Calculated properties

band alignment (HSE06, as a correction to r2SCAN+U+rVV10) predicts that orthorhombic BiCrO₃(1 0 0) surface (remark: about 0.8 eV less on a face of like energy) has a barrier for holes from GaAs by HSE06 at the most stable face of 0.52 eV and a limiting barrier from GaAs by HSE06 of 0.52 eV.